Computed values

HSE06 run on ZrPtSe2Te2 (space group P3m1), neutral Zr-on-Pt antisite (next to 3 Se and 3 Te), 36-atom cell finished: mean density of states in a window of roughly ±0.4 eV centred on EF = 0.243 states/eV per atom
GAM run on cubic HfAgCu4 (space group F-43m, #216) finished: mean density of states in a window of roughly ±0.4 eV centred on EF = 0.425 states/eV per atom
optPBE-vdW run on hexagonal Ti2RuAl3 (space group P63/mmc, #194) finished: mean density of states in a window of roughly ±0.4 eV centred on EF = 0.948 states/eV per atom
r²SCAN run on tetragonal Ca2CoNi3As4 (space group P-4m2, #115), neutral Co antisite on the As site (site 1 of 3), 30-atom cell finished: mean density of states in a window of roughly ±0.4 eV centred on EF = 0.465 states/eV per atom, degree of spin polarisation around EF = -6.14 %, total spin magnetic moment of the cell = 7.797 μ_B, largest atomic spin magnetic moment = 1.930 μ_B
HSE06+D3(BJ) run on rhombohedral AsP (space group R-3m, #166), Te replacing P, 1 in 26 finished: mean density of states in a window of roughly ±0.4 eV centred on EF = 0.171 states/eV per atom
r2SCAN+D3(BJ)-ATM run on tetragonal CaLa2Pd3 (space group P4/mmm, #123) finished: mean density of states in a window of roughly ±0.4 eV centred on EF = 0.588 states/eV per atom
HSE12 run on trigonal Hf3AlCN (space group P-3m1, #164), Si replacing C, 1 in 8 (remark: doubtful: the average over energy may be far from the value at the Fermi level itself, and can even change the other way) finished: mean density of states in a window of roughly ±0.4 eV centred on EF = 0.270 states/eV per atom
r²SCAN run on hexagonal Hf3Zr3CoSb2 (space group P-62m, #189) finished: mean density of states in a window of roughly ±0.4 eV centred on EF = 0.748 states/eV per atom
AM05 run on tetragonal Sr2TaNbO6 (space group P4/mmm, #123) finished: mean density of states in a window of roughly ±0.4 eV centred on EF = 0.243 states/eV per atom
LDA run on hexagonal Zr3PdNiCuAl3 (space group P-6, #174), neutral Al vacancy defect, 27-atom cell finished: mean density of states in a window of roughly ±0.4 eV centred on EF = 0.731 states/eV per atom
PBEsol run on orthorhombic BaSr2AlO (space group Pmmm, #47), neutral O vacancy defect, 30-atom cell finished: mean density of states in a window of roughly ±0.4 eV centred on EF = 0.749 states/eV per atom
WC run on cubic LaAuCu4 (space group F-43m, #216), Pt replacing Au, 1 in 4 finished: mean density of states in a window of roughly ±0.4 eV centred on EF = 0.475 states/eV per atom